According to r²SCAN+rVV10, oxygen-deficient ZrO<sub>2</sub> in the antipolar Pbca phase, with 1.56% of oxygen sites empty and no charge compensation (Zr<sub>32</sub>O<sub>63</sub> cell, energetically most favorable orientation of this phase when held to the polar phase's (001) plane at 0% equibiaxial strain) (remark: not checked against measurements) has a min(a<sub>pc</sub>, b<sub>pc</sub>, c<sub>pc</sub>) of 5.033 Å, a second-longest pseudocubic lattice parameter of 5.061 Å and a max(a<sub>pc</sub>, b<sub>pc</sub>, c<sub>pc</sub>) of 5.270 Å.
According to r²SCAN+rVV10, a shorted capacitor of polar (Pca21) HfO2 (001) between IrAl(110) electrodes (8 cation planes thick, CsCl-type IrAl strained to fit the film, abrupt single-domain model, polarization counted from cubic fluorite, polarized from bottom to top, with one O moved from the film's outermost layer into the electrode at the bottom interface, one per 79 Å², neutral cell) (remark: not checked against measurements) has a distance between the vacant site and its nearest O neighbour in the relaxed structure of 2.34 Å, a distance between the vacant site and its nearest Ir neighbour in the relaxed structure of 2.32 Å, a distance between the vacant site and its nearest Hf neighbour in the relaxed structure of 2.21 Å, a distance between the vacant site and its nearest Al neighbour in the relaxed structure of 1.47 Å, an optimised nearest-neighbour separation of the displaced oxygen from iridium of 2.06 Å and an optimised nearest-neighbour separation of the displaced oxygen from aluminum of 1.84 Å.
According to HSE06 on r²SCAN+rVV10 geometries, polar orthorhombic Hf<sub>0.5</sub>Zr<sub>0.5</sub>O<sub>2</sub> containing Si on 3.12% of cation sites and uncompensated V_O on 3.12% of O sites (zero stress, one Zr<sub>16</sub>Hf<sub>15</sub>SiO<sub>62</sub> SQS supercell, coherent switching, oxygen moving across the cation planes, Pbcm pathway) has a computed bandgap (at the transition state) of 2.57 eV.
At the r²SCAN on HSE06 geometries level, a lanthanum atom occupying a hafnium lattice site in hafnium oxide (space group Pca2<sub>1</sub>) (q = +2, S = 3/2, approximately C1 symmetry) (remark: a lower, rearranged state exists; the ground state is unsure; the defect's images may have set the spin's place; the electron may be partly the host's own) shows a spin population summed over all Hf atoms of -0.09 electrons, a spin population summed over all La atoms of 0.05 electrons and a spin population summed over all O atoms of 3.05 electrons.
At the HSE06-D3//r²SCAN+rVV10 level, SiH3(NMe2) adsorbed on AlN(0001), with OH on three in four of the top Al atoms and H2O on the rest (coverage 1.00 per nm², reacted: SiC2H10N (with H from the surface, unbound)) (remark: not checked against measurements; the slab has an unscreened polarization field; the surface is metastable, as it has a lower form; other products may be lower) shows a reaction energy for chemisorption from the gas, with reaction at the surface (negative = exothermic) of -0.62 eV.
At the HSE06 ΔSCF on r²SCAN+rVV10 geometries level, a surface Al atom (bonded to 3 O, and to F of the adsorbate; 0.2 Å above the adsorbate-free surface's top heavy atom) beside intact adsorbed CH3F on clean α-Al<sub>2</sub>O<sub>3</sub>(0001) surface (adsorbate coverage of 0.73 per nm²) (remark: its lab check passed, but had no case like this) shows an Al 2p3/2 BE shift from the substrate signal of 0.28 eV.
At the PBEsol ΔSCF on HSE06 geometries level, an O atom (bonded to 1 H at 0.98 Å, 1 Si at 1.70 Å and 1 Hf at 2.19 Å; bonded to the added H; 2.3 Å into the amorphous SiO2 from the SiO2/HfO2 interface nearest the channel's lower face) at interstitial H (charge +1; 2.8 Å into the amorphous SiO2 from the SiO2/HfO2 interface nearest the channel's lower face) in a stack of HfO<sub>2</sub>/SiO<sub>2</sub>/Si<sub>0.75</sub>Ge<sub>0.25</sub>(001) (channel strained to Si) (remark: atoms' shifts narrowly missed their lab check; one small model of the interface; the alloy is an ordered stand-in) shows an O 1s chemical shift relative to the same atom in the absence of the defect of 2.85 eV, an O 1s ΔBE, initial-state part (with defect minus without, same atom) of 2.23 eV and a final-state (screening) contribution to the O 1s binding energy shift relative to the same atom in the defect-free structure of 0.62 eV.
According to r²SCAN-D4//ωB97X-D3(BJ), the gas-phase protolysis MoO2(CH3O)Cl + CH3OH → MoO2(CH3O)2 + HCl (remark: the same calculation in ωB97M-V missed its lab check on activation energies; the saddle lies below the separated products) has a ΔH‡ (298 K, singlet path, vs. separated reactants) of 10.4 kJ mol⁻¹.